Experimentally, CeO2 (Fm-3m) has a zone-centre TO phonon of 275 cm⁻¹ (fluorite). Calculations on ceria (CeO₂) (Fm-3m) with vdW-DF-cx yield a zone-centre transverse optical phonon frequency of 280 1/cm.
In the lab, BeO (P63mc) shows a zone-centre TO phonon of 682 cm⁻¹ (wurtzite (bromellite), A1). Calculations on wurtzite BeO (P63mc) with revPBE (remark: the highest polar mode's) yield a zone-centre transverse optical phonon frequency of 688 1/cm.
With HSEsol, we obtain for tetragonal MoO₄Sr (remark: the highest polar mode's) a zone-centre transverse optical phonon frequency of 837 1/cm.
As measured, AlAs (F-43m) has a zone-centre TO phonon of 361 cm⁻¹. With revPBE+D3, we obtain for AlAs a zone-centre transverse optical phonon frequency of 367 1/cm.
Experimentally, HgSe (F-43m) has a zone-centre TO phonon of 130 cm⁻¹. Calculations on zincblende HgSe (F-43m) with rev-vdW-DF2 yield a zone-centre transverse optical phonon frequency of 117 1/cm.
With PBE0, we obtain for spinel ZnGa2O4 (Fd-3m) (remark: the highest polar mode's) a zone-centre transverse optical phonon frequency of 557 1/cm.
With r2SCAN, we obtain for ZrS3 (P21/m) (remark: the highest polar mode's) a zone-centre transverse optical phonon frequency of 538 1/cm.
Measurements on CaSe (Fm-3m) find a zone-centre TO phonon of 168 cm⁻¹. With BLYP, we obtain for B1 CaSe a zone-centre transverse optical phonon frequency of 154 1/cm.
Calculations on rutile O₂Sn with B3LYP (remark: the highest polar mode's) yield a zone-centre transverse optical phonon frequency of 573 1/cm.
With revPBE, we obtain for thiospinel Cr₂S₄Zn (remark: the highest polar mode's) a zone-centre transverse optical phonon frequency of 350 1/cm.
Calculations on CaWO4 (I41/a) with r2SCAN0 (remark: the highest polar mode's) yield a zone-centre transverse optical phonon frequency of 818 1/cm.
Experiment gives CNb (Fm-3m) a zone-centre TO phonon of 17 THz (zone-centre optical mode, TO and LO not distinguished). With HSE06+D3, we obtain for rocksalt CNb (Fm-3m) a zone-centre transverse optical phonon frequency of 580 1/cm.